Calculated properties

Cs2H2S (C2/c) by DFT (r2SCAN) → ⟨d⟩ from the Cs site to its 18 NNs 3.729 Å